Computed values

Crystal  Space group  Functional  Result  observed
NaPt2Zn3  P6/mmm, #191  r2SCAN  density 9.82 g/cm³; cohesive energy 3.28 eV/atom; states at Fermi level 0.21 per eV per atom  -
Bi2OSr4  I4mm, #107  r2SCAN+rVV10  density 5.96 g/cm³; energy above competing phases -72 meV/atom; cohesive energy 3.98 eV/atom  -
AgNd2RbSe4  Cmcm, #63  PBE  density 5.53 g/cm³; energy above competing phases 3 meV/atom  -
AlNaS2  P-3m1, #164  r2SCAN+rVV10  density 2.68 g/cm³; cohesive energy 4.15 eV/atom  -
CuPd3Sn8  Pm-3m, #221  r2SCAN  density 8.17 g/cm³; energy above competing phases 21 meV/atom; cohesive energy 3.76 eV/atom; states at Fermi level 0.37 per eV per atom  -
CuTiW2  P4/nmm, #129  PBE  density 13.12 g/cm³; cohesive energy 6.51 eV/atom; states at Fermi level 0.40 per eV per atom  -
alpha-MnS  Fm-3m  r2SCAN  density 4.18 g/cm³; energy above competing phases 45 meV/atom; cohesive energy 4.17 eV/atom  density 4.05 g/cm³ (298 K), cohesive energy 773.7 kJ/mol, or 4.009 eV per atom (enthalpy of atomisation at 298 K)
MnCoRhIr  P4/mmm  r2SCAN  density 12.79 g/cm³; cohesive energy 5.30 eV/atom; states at Fermi level 0.65 per eV per atom  -